Task: estimate the HSE06 + one-dimensional multiphonon theory result for Tc on Hf's site in baddeleyite-type HfO2 (net spin 2 μB at charge -1 and 1 μB at charge -2) (remark: such values missed their lab check badly, and real capture can be far faster).
Answer: electron-capture cross section of the -1 charge state at room temperature, direct multiphonon process 2.5e-17 cm², electron-capture cross section of the -1 charge state at 150 K, direct multiphonon process 7e-18 cm², electron-capture cross section of the -1 charge state at 450 K, direct multiphonon process 4.1e-17 cm², nonradiative electron capture coefficient at room temperature, direct multiphonon emission, for a center initially in charge state -1 2.4e-10 cm³/s and Ea of the electron capture cross section around 300 K, defect initially in charge state -1 0.04 eV